Simulation summary

## C2(ads) → 2 C(ads) on Ru(0001)
RPBE//rev-vdW-DF2 results
activation energy from the adsorbed reactant: 1.16 eV

## the reaction cyclo[C(CH2CH3)CH2CH2CH2CH2]* → cyclo[C(CH2CH3)CH2CH2CH2CH]* + H* on Rh(211)
rev-vdW-DF2 results
remark: this method missed its lab check
activation energy from the adsorbed reactant: 0.05 eV

## reaction Mo(CH2CHCH)Cp(CO)2* → MoCp(CO)2* + CH2CHCH* on Mo(110)
r2SCAN+rVV10//rev-vdW-DF2 results
remark: the same calculation in rev-vdW-DF2 missed its lab check
activation energy from the adsorbed reactant: 0.42 eV

## the reaction SiHI* → SiH* + I* on Si-terminated C54-TiSi2(111)
r2SCAN+rVV10//rev-vdW-DF2 results
remark: the same calculation in rev-vdW-DF2 missed its lab check
activation energy from the adsorbed reactant: 0.50 eV

## the reaction Al(CH3CH(CH2)CH3)3Cl* → Al(CH3CH(CH2)CH3)3* + Cl* on Al/Rh-terminated RhAl(110)
optB88-vdW//rev-vdW-DF2 results
remark: the same calculation in rev-vdW-DF2 missed its lab check; the barrier may be too low, as DFT didn't follow the whole path
activation energy from the adsorbed reactant: 0.39 eV

## CH3OH* dissociation to CH2OH* + H* on F/Ir(111) with 3.9 F atoms/nm², simulation cell of 1.03 nm² in the surface plane
optB88-vdW//rev-vdW-DF2 results
remark: the same calculation in rev-vdW-DF2 missed its lab check on clean surfaces' barriers
activation energy from the adsorbed reactant: 0.91 eV
reverse activation energy relative to the separately adsorbed products: 0.86 eV
change in transition-state energy from the clean surface, with both energies relative to the gas: -0.76 eV

## formation of cyclo[CH2CH2CH2CH2CHCH]* and H* from cyclo[CH2CH2CH2CH2CH2CH]* on the W(110) facet
rev-vdW-DF2 results
remark: this method missed its lab check
activation energy from the adsorbed reactant: 0.21 eV

## the reaction HI* → H* + I* on Si-terminated tetragonal MoSi2(112) precovered with 14.5 O per nm², 1.24 nm² cell
r2SCAN+rVV10//rev-vdW-DF2 results
remark: the same calculation in rev-vdW-DF2 missed its lab check on clean surfaces' barriers; the surface itself rearranges; the layer has a lower arrangement that the search missed; may include a further rebuilding of the surface
activation energy from the adsorbed reactant: 0.15 eV